Task: estimate the SCAN+rVV10 result for Cu1 In1 Pt2 (#225).
Answer: formation energy from the elements -0.3 eV/atom

Task: estimate the PET-MAD-S 1.6 (machine-learned potential) result for C2 Nb3 P1 (#194).
Answer: formation energy from the elements -0.8 eV/atom

Task: estimate the GGA-PBEsol result for ordered Rb<sub>0.75</sub>Na<sub>0.25</sub>I (#65).
Answer: formation energy from the elements -1.6 eV/atom

Task: estimate the GGA-PBEsol result for TiHfMoC3 (Imm2).
Answer: formation energy from the elements -0.7 eV/atom

Q: What does HSE give for Ti4Mo (C2/m) (remark: doubtful: it includes the strain energy of another functional's geometry)?
A: The formation energy from the elements is 0.0 eV/atom.

Q: What does r2SCAN+SOC give for Hf1 Mo4 N4 Zr3 (#107)?
A: The formation energy from the elements is -1.3 eV/atom.

Task: estimate the r²SCAN result for Ag1 Cu1 Ge4 P6 (#8).
Answer: formation energy from the elements -0.1 eV/atom

Task: estimate the GGA-PBEsol result for Hf1 Pd1 Si1 (#62).
Answer: formation energy from the elements -1.0 eV/atom

Task: estimate the r²SCAN result for Mg1 Sc1 Zn2 (#225).
Answer: formation energy from the elements -0.3 eV/atom

Task: estimate the GGA-PBEsol result for Ba3SSe2 (P-3m1).
Answer: formation energy from the elements -2.1 eV/atom

Q: What does MACE-MPA-0 (machine-learned potential) give for Al3 Cu2 Ga1 O8 (#166)?
A: The formation energy from the elements is -2.2 eV/atom.

Q: What does HSE give for Cu3 Pt2 Y1 (#44)?
A: The formation energy from the elements is -0.7 eV/atom.

Q: What does GGA-PBEsol give for D019 YMg<sub>3</sub>?
A: The formation energy from the elements is -0.1 eV/atom.

Task: estimate the r2SCAN+rVV10+SOC result for Ge1 In4 Sb2 Te1 (#121).
Answer: formation energy from the elements -0.2 eV/atom

Q: What does PET-OMat-S (machine-learned potential) give for YPd4Ag (F-43m)?
A: The formation energy from the elements is -0.6 eV/atom.

Q: What does GGA-PBEsol give for ZnPd2In (P4/mmm)?
A: The formation energy from the elements is -0.5 eV/atom.